Computed values

Co substituting for Ni at the Σ3 (111)[11̄0] symmetric tilt grain boundary in NiAl with the CsCl structure (Ni-site substitution, d = 1.2 Å from the GB plane, GB area per solute 0.57 nm²) was studied in r²SCAN (remark: not checked against measurements), where its E_seg relative to a substitutional site in bulk NiAl (negative if bound) equals 0.27 eV.